Simulation summary

With HSE06 on r2SCAN geometries, we obtain for an In atom (neighbours O at 2.04, 2.11, 2.21 and 2.36 Å; H at 1.82 Å; nearest metal Zn at 3.10 Å; 1.82 Å from the defect) at interstitial H (charge -1; as H on metal; nearest metals In at 1.8 Å, In at 2.1 Å, In at 2.7 Å, Zn at 3.1 Å and Zn at 3.4 Å) in amorphous In-Zn oxide (In:Zn = 2:1) (remark: such values missed their lab check, which had only other elements; a learned potential made the glass; usually not the lowest form at this charge) a nuclear quadrupole interaction constant C_Q(¹¹⁵In) of -397 MHz and a ηQ of 0.30. Calculations on an In atom (bonded to 6 O; 3.02 Å from the defect) at interstitial H (charge -1; as a hydroxyl; nearest metals Ga at 2.3 Å, Ga at 2.5 Å, Zn at 2.8 Å, In at 2.9 Å and In at 3.0 Å) in non-crystalline InGaZnO4 with HSE06 on r2SCAN geometries (remark: such values missed their lab check, which had only other elements; a learned potential made the glass; it may ionize in a larger cell; metals trap two of the electrons, and in HSE06 such forms are almost never as stable as charge +1; includes a lasting rearrangement of the glass) yield a nuclear quadrupole interaction constant C_Q(¹¹⁵In) of -181 MHz. With r²SCAN, we obtain for an In atom (bonded to 6 O; 3.66 Å from the defect) at interstitial H (charge -1; as H on metal; nearest metals In at 1.8 Å, In at 2.0 Å, Ga at 3.3 Å, Ga at 3.4 Å and Ga at 3.5 Å) in indium gallium oxide (amorphous, 3 In per 1 Ga) (remark: such values missed their lab check, which had only other elements; a learned potential made the glass; usually not the lowest form at this charge; includes a lasting rearrangement of the glass) a nuclear quadrupole interaction constant C_Q(¹¹⁵In) of 189 MHz and a ηQ of 0.70. With HSE06 on r2SCAN geometries, we obtain for an In atom (bonded to 5 O at 2.07 to 2.27 Å) in amorphous In-Ga-Zn oxide (In:Ga:Zn = 4:2:3) (defect-free, quenched sample 4) (remark: such values missed their lab check, which had only other elements; a learned potential made the glass) a nuclear quadrupole interaction constant C_Q(¹¹⁵In) of 213 MHz.